{"compound": "F⁺ fragment ion production via e⁻ + FeF2(CO)3 → FeF(CO)3 + F⁺ + 2e⁻ in the gas phase", "method": "B2GP-PLYP-D3(BJ)//ωB97X-D3(BJ)", "remark": "not checked against measurements; a ground state's spin is unsure; spin-contaminated", "minimum energy thermochemically required for the reaction at 0 K [eV]": 21.31}
{"compound": "gas-phase dissociative electron attachment e⁻ + GeCl3(SMe) → GeCl3 + SMe⁻", "method": "B2GP-PLYP-D3(BJ)//ωB97X-D3(BJ)", "remark": "not checked against measurements", "minimum energy thermochemically required for the reaction at 0 K [eV]": 1.35}
{"compound": "the gas-phase dissociative ionization e⁻ + CuCp(OH) → CuCp + OH⁺ + 2 e⁻", "method": "r²SCAN-D4//ωB97X-D3(BJ)", "remark": "not checked against measurements; the double hybrid and the other functionals disagree", "minimum energy thermochemically required for the reaction at 0 K [eV]": 16.42}
{"compound": "reaction AlH(SiH3)(g) + e⁻ → Al(SiH3)⁺(g) + H⁻(g) + e⁻", "method": "B2GP-PLYP-D3(BJ)//ωB97X-D3(BJ)", "remark": "not checked against measurements", "minimum energy thermochemically required for the reaction at 0 K [eV]": 8.89}
{"compound": "gas-phase dissociative electron attachment e⁻ + GeH3(NMe2) → GeH2(NMe2)⁻ + H", "method": "CCSD(T)//ωB97X-D3(BJ)", "remark": "not checked against measurements", "minimum energy thermochemically required for the reaction at 0 K [eV]": 1.85}
{"compound": "gas-phase dissociative ionization e⁻ + SnMe3(NMe2) → SnMe3 + NMe2⁺ + 2 e⁻", "method": "r²SCAN-D4//ωB97X-D3(BJ)", "remark": "not checked against measurements; a ground state's spin is unsure; the ion is taken intact, though it has a lower isomer", "minimum energy thermochemically required for the reaction at 0 K [eV]": 11.03}
{"compound": "gas-phase dissociative electron attachment e⁻ + BCl2(SMe) → BCl2⁻ + SMe", "method": "B2GP-PLYP-D3(BJ)//ωB97X-D3(BJ)", "remark": "not checked against measurements", "minimum energy thermochemically required for the reaction at 0 K [eV]": 3.16}
{"compound": "gas-phase ion-pair formation e⁻ + BH2(NHMe) → BH2⁻ + NHMe⁺ (rearranged) + e⁻", "method": "CCSD(T)//ωB97X-D3(BJ)", "remark": "not checked against measurements; a ground state's spin is unsure", "minimum energy thermochemically required for the reaction at 0 K [eV]": 11.55}
{"compound": "gas-phase dissociative ionization e⁻ + ZnMe(OH) → ZnMe + OH⁺ + 2 e⁻", "method": "B2GP-PLYP-D3(BJ)//ωB97X-D3(BJ)", "remark": "not checked against measurements", "minimum energy thermochemically required for the reaction at 0 K [eV]": 17.28}
{"compound": "gas-phase dissociative ionization e⁻ + SeH(NHMe) → Se(NHMe) + H⁺ + 2 e⁻", "method": "CCSD(T)//ωB97X-D3(BJ)", "remark": "not checked against measurements", "minimum energy thermochemically required for the reaction at 0 K [eV]": 16.40}
{"compound": "polar dissociation of an isolated Bi(OH)3 molecule to Bi(OH)2⁺ and OH⁻ by electron impact", "method": "PBE0-D3(BJ)//ωB97X-D3(BJ)", "remark": "not checked against measurements", "minimum energy thermochemically required for the reaction at 0 K [eV]": 9.22}
{"compound": "the gas-phase dissociative ionization e⁻ + GeH3(SiMe3) → GeH3 + SiMe3⁺ + 2 e⁻", "method": "r²SCAN-D4//ωB97X-D3(BJ)", "remark": "not checked against measurements", "minimum energy thermochemically required for the reaction at 0 K [eV]": 9.35}
{"compound": "AlFCl⁺ formation from gas-phase AlF2Cl (e⁻ + AlF2Cl → AlFCl⁺ + F + 2e⁻)", "method": "PBE0-D3(BJ)//ωB97X-D3(BJ)", "remark": "not checked against measurements", "minimum energy thermochemically required for the reaction at 0 K [eV]": 14.67}
{"compound": "gas-phase dissociative ionization e⁻ + AlCl2(dmp) → AlCl2⁺ + dmp + 2 e⁻", "system": "dmp: 3-dimethylaminopropyl", "method": "ωB97M-V//ωB97X-D3(BJ)", "remark": "not checked against measurements", "minimum energy thermochemically required for the reaction at 0 K [eV]": 12.59}
{"compound": "F⁺ fragment ion production via e⁻ + CF2ICF2I → CF2ICFI + F⁺ + 2e⁻ in the gas phase", "system": "parent molecule: tetrafluoro-1,2-diiodoethane", "method": "B2GP-PLYP-D3(BJ)//ωB97X-D3(BJ)", "remark": "this method's mean absolute error is over its lab check's limit", "minimum energy thermochemically required for the reaction at 0 K [eV]": 22.06}
{"compound": "gas-phase ion-pair formation e⁻ + ZrCpH2 → ZrH2⁺ + Cp⁻ + e⁻", "method": "CCSD(T)//ωB97X-D3(BJ)", "remark": "not checked against measurements", "minimum energy thermochemically required for the reaction at 0 K [eV]": 10.02}